{"compound": "CoPtPd2 intermetallic", "space_group": "I-4m2", "method": "PBEsol+DMFT", "largest screened d-shell local moment in the paramagnetic phase [μB]": 1.876, "instantaneous d-shell moment (maximum over sites) [μB]": 2.008}
{"compound": "PtCo4Ni3 intermetallic", "space_group": "Pmm2", "system": "-1% equibiaxial strain in (010)", "method": "HISS", "remark": "doubtful: the cells may be in different spin or electronic states, so their differences needn't come from the stated change", "magnetic moment per atom [μB/atom]": 1.3}